First-principles data

amorphous InGaZnO4, H atom (of a hydroxyl; nearest O at 0.979 and 1.89 Å; its O has Zn at 2.02 Å (which has 5 O), Zn at 2.08 Å (4 O), In at 2.39 Å (6 O)) at interstitial H (charge +1; as a hydroxyl; nearest metals Zn at 2.4 Å, Zn at 2.5 Å, Zn at 2.5 Å, In at 2.7 Å and Ga at 2.9 Å) by r2SCAN (remark: such values missed their lab check, which had only other elements; a learned potential made the glass) -> quadrupole coupling C_Q of ²H 0.250 MHz, field-gradient asymmetry η 0.04